First-principles data

Compound	System	Theory	Remark	Initial-state oxygen 1s core-electron binding energy minus its mean value in the film without defects [eV]	Initial-state O 1s core-level binding energy shift relative to the same atom in the defect-free structure [eV]
amorphous InGaZnO4	O atom (bonded to 2 In, 1 Ga and 1 Zn; 3.26 Å from the defect) at an O vacancy (charge +2; the missing O was bonded to 1 In, 1 Ga and 1 Zn; nearest metals Zn at 2.3 Å, In at 2.6 Å, Ga at 2.7 Å, Zn at 3.2 Å and In at 3.4 Å)	r2SCAN	not checked against measurements; a learned potential made the glass; without the cell's charged background, about 0.2 eV higher per unit of positive charge; with the core hole its sign may differ	0.15	-0.04